Simulation summary

Formula; System; Method; Remark; ¹⁷O quadrupole coupling constant (C_Q) [MHz]; Asymmetry parameter of the nuclear quadrupole interaction
amorphous InGaZnO4 (cooled at 270 K/ps); "O atom (bonded to 3 In and 1 Ga; 3.66 Å from the defect) at interstitial H (charge -1; as H on metal; nearest metals Ga at 1.6 Å, Ga at 2.3 Å, In at 2.5 Å, Ga at 3.0 Å and Ga at 3.2 Å)"; DFT-r2SCAN; "such values missed their lab check; a learned potential made the glass; usually not the lowest form at this charge"; -3.27; 0.67